[PBEsol] orthorhombic NiPtSi₂ in Pmc2₁, no. 26, (010) surface plane, film 11.6 angstroms in thickness: calculated electronic band gap = 0.0 eV
[r2SCAN+SOC] cubic Re₂MoTi in Fm3̄m, no. 225, (110) surface plane, film 6.6 angstroms in thickness: calculated electronic band gap = 0.0 eV